| compound | system | theory | remark | base-10 logarithm of the unimolecular rate constant from the adsorbed state in s⁻¹ at 250 °C |
|---|---|---|---|---|
| O-Ru(CO)₃(tmm·H)* on amorphous SiO₂ (4.1 OH nm⁻²) formed by chemisorption of Ru(tmm)(CO)₃ at a surface O-H site | reaction Ru(CO)3(tmm·H)* + H2 → RuH(CO)3(tmm·H)* + H* (with that H on an atom that held the fragment), surface cell area 1.45 nm², p = 10 Pa | transition-state theory on ωB97M-V//r2SCAN+rVV10 | not checked against measurements; one patch of a glass that a learned potential made; the slab has a lower form; with estimated vibrations | -1.6 |